Calculated properties

tetragonal Y2NBi [P4/nmm] by r²SCAN+SOC → V/N 23.4 Å^3/atom
monoclinic InCdBiBr4Cl2 [C2] by DFT (PBEsol) → ΔEf -0.93 eV per atom
orthorhombic Sc4As3S [Cmmm], -2% isotropic strain within the (001) plane by HSE06 hybrid DFT → V/N 19.2 Å^3/atom
monoclinic La2InSbTe6 [Cm] by vdW-DF3-opt1 → calculated Eg^dir 0.766 eV